Computed values

1. amorphous Al2O3 with 7.2 OH per 100 Å² of surface, full inhibitor layer of pivalic acid (bound by tBuCOOH + OH* → C5H9O2* + H2O), supercell area 1.11 nm², surface density 3.6 molecules per nm²: optB88-vdW//r2SCAN+rVV10 (remark: r2SCAN+rVV10 missed its lab check on layers' densities and losses; one patch of a glass that a learned potential made; the slab has a lower form) mean reaction energy per molecule -0.68 eV, reaction energy of putting back the most weakly held molecule -0.32 eV
2. amorphous SiO2 with 4.1 OH per 100 Å² of surface, full inhibitor layer of butyltrihydroxysilane (bound by Si(nBu)(OH)3 + H* → SiC4H11O2* + H2O), supercell area 1.45 nm², surface density 2.8 molecules per nm²: ωB97M-V//r2SCAN+rVV10 (remark: r2SCAN+rVV10 missed its lab check on layers' densities and losses; one patch of a glass that a learned potential made; the slab has a lower form) mean reaction energy per molecule -0.89 eV, reaction energy of putting back the most weakly held molecule -0.98 eV
3. clean TiN(100), full inhibitor layer of 1-octanethiol (bound by OctSH → C8H17S* + ½ H2), supercell area 1.78 nm², surface density 5.6 molecules per nm²: rev-vdW-DF2//r2SCAN+rVV10 (remark: r2SCAN+rVV10 missed its lab check on layers' densities and losses; the layer may not be full) mean reaction energy per molecule -1.62 eV, reaction energy of putting back the most weakly held molecule -1.54 eV
4. clean Cu(100) surface, full inhibitor layer of (dimethylamino)trimethylsilane (bound by SiMe3(NMe2) → SiC5H14N* + ½ H2), supercell area 1.01 nm², surface density 2.0 molecules per nm²: r2SCAN+rVV10 (remark: this method missed its lab check on layers' densities and losses; the full layer is unfavourable at 200 °C and 100 Pa) mean reaction energy per molecule -0.43 eV, reaction energy of putting back the most weakly held molecule -0.29 eV
5. amorphous HfO2 with 6.7 OH per 100 Å² of surface, full inhibitor layer of bis(dimethylamino)dimethylsilane (bound by SiMe2(NMe2)2 + H* → SiC4H12N* + C2H7N), supercell area 1.19 nm², surface density 1.7 molecules per nm²: optB88-vdW//r2SCAN+rVV10 (remark: r2SCAN+rVV10 missed its lab check on layers' densities and losses; one patch of a glass that a learned potential made; sensitive to the site; the full layer is bonded otherwise than a lone molecule) mean reaction energy per molecule -1.39 eV, reaction energy of putting back the most weakly held molecule -1.38 eV
6. clean W(110) surface, full inhibitor layer of ethanethiol (bound by EtSH → C2H5S* + ½ H2), supercell area 1.48 nm², surface density 6.1 molecules per nm²: r2SCAN+rVV10 (remark: this method missed its lab check on layers' densities and losses; the full layer's count is a toss-up) mean reaction energy per molecule -2.43 eV, reaction energy of putting back the most weakly held molecule -2.28 eV
7. clean Ru(0001) surface, full inhibitor layer of acetylacetone (enol) (bound by Hacac → C5H7O2* + ½ H2), supercell area 1.57 nm², surface density 2.5 molecules per nm²: optB88-vdW//r2SCAN+rVV10 (remark: r2SCAN+rVV10 missed its lab check on layers' densities and losses) mean reaction energy per molecule -1.49 eV, reaction energy of putting back the most weakly held molecule -0.92 eV
8. amorphous Si3N4, surface groups: 4.3 NH2/nm² + 4.3 NH/nm², full inhibitor layer of 1,2,4-triazole (bound by triazole + NH2* → C2H2N3* + NH3), supercell area 1.16 nm², surface density 3.4 molecules per nm²: ωB97M-V//r2SCAN+rVV10 (remark: r2SCAN+rVV10 missed its lab check on layers' densities and losses; one patch of a glass that a learned potential made; the slab has a lower form; this layer may not form) mean reaction energy per molecule -0.28 eV, reaction energy of putting back the most weakly held molecule -0.01 eV